DFT results

- antiperovskite tetracobalt nitride, (001) plane strained biaxially by +2.4%: DFT-r2SCAN magnetic moment per atom 1.4 μ_B/atom
- Au2Ni3 (I4/mmm, No. 139), under 3 GPa pressure: DFT-PBEsol magnetic moment per atom 0.2 μ_B/atom
- CrNi5 (Cmmm, No. 65), cell parameters taken from WNi5: DFT-r2SCAN magnetic moment per atom 0.9 μ_B/atom
- CsNaMoCl6 (P312, No. 149), (0001) plane strained biaxially by -1.2%: DFT-r2SCAN magnetic moment per atom 0.2 μ_B/atom
- lanthanum ferrite (Imma, No. 74): DFT-PBEsol magnetic moment per atom 0.6 μ_B/atom; vs observed: LaFeO3 (orthorhombic perovskite, Pnma): saturation moment per atom 0.0088 μB (single crystal, in a saturating field, weak ferromagnetic moment of canted antiferromagnet, bulk)
- MoRuNiAl (F-43m, No. 216): WC magnetic moment per atom 0.2 μ_B/atom
- Co2NiPt2Cu (I4/mmm, No. 139): DFT-r2SCAN magnetic moment per atom 0.9 μ_B/atom
- Fe2IrAu (C2/m, No. 12): MS-B86bl magnetic moment per atom 1.7 μ_B/atom
- α-bismuth ferrite, (0001) plane strained biaxially by -2%: DFT-HSE06 magnetic moment per atom 0.0 μ_B/atom; vs observed: BiFeO3 (perovskite): saturation moment per atom 0.01 μB (in a saturating field, 5 K, weak ferromagnetism of canted antiferromagnet, epitaxial film, SQUID magnetometry)
- MnFe2Pt (I4/mmm, No. 139), cell parameters taken from MnFe2Ni: DFT-r2SCAN (remark: doubtful: it relaxed to a cell whose proportions differ from the given one's by over 8%) magnetic moment per atom 2.3 μ_B/atom
- Cu2NiSiO4 (P2/m, No. 10): DFT-r2SCAN magnetic moment per atom 0.2 μ_B/atom
- Mn2Ge (P63/mmc), +1% biaxial strain in the (0001) plane: r2SCAN+rVV10 magnetic moment per atom 2.2 μ_B/atom
- PbFeO3 (Pm-3m, No. 221): DFT-r2SCAN magnetic moment per atom 0.8 μ_B/atom
- Cu2CrGaO4 (C2/m, No. 12): HSEsol magnetic moment per atom 0.0 μ_B/atom
- Co4Pt (Immm): GAM magnetic moment per atom 1.6 μ_B/atom
- ErPdCu4 (F-43m, No. 216): mBEEF magnetic moment per atom 0.4 μ_B/atom